{"formula": "S1 Ti2", "sg": "P3̄m1", "case": "on the lattice of Hf2S", "xc": "HSE06", "DOS within ~0.2 eV of EF [states/eV per atom]": 0.368, "mean Fermi speed [10⁵ m/s]": 3.091}
{"formula": "Al2 Au1 Li1 S4", "sg": "I4̄", "xc": "r2SCAN", "mean atomic volume [Å3/atom]": 20.3}
{"formula": "Cs1 Sb1 Zn1", "sg": "P6₃/mmc", "xc": "SevenNet-0+D3(BJ) (machine-learned potential)", "isotropic shear modulus μ (Hill approximation) [GPa]": 8.53, "VRH Young's modulus [GPa]": 22.17, "elastic stiffness constant C11 [GPa]": 43.75, "elastic stiffness constant C12 [GPa]": 24.57, "elastic stiffness constant C13 [GPa]": 7.78, "elastic stiffness constant C33 [GPa]": 19.95}
{"formula": "ordered AgInTe₀.₅Se₁.₅", "sg": "C2", "xc": "PBEsol", "aggregate shear-wave velocity VS [km s⁻¹]": 1.561, "Debye temperature (elastic) [K]": 171.3}
{"formula": "Ga1 Ni2 Pd1", "sg": "P4/mmm", "xc": "HSEsol", "remark": "without LO-TO splitting", "highest Γ-point phonon frequency [cm-1]": 254}
{"formula": "ordered Na₂Al₀.₅In₀.₅I₃", "sg": "C2/m", "xc": "r2SCAN+SOC", "mean atomic volume [Å3/atom]": 36.1}
{"formula": "ordered YBr₂I₀.₅Cl₀.₅", "sg": "Cm", "xc": "r2SCAN+rVV10", "heat of formation [eV/atom]": -2.35}
{"formula": "As1 Ga3 In3 Sb5", "sg": "P3m1", "xc": "PBEsol", "remark": "without LO-TO splitting", "highest Γ-point phonon frequency [cm-1]": 212}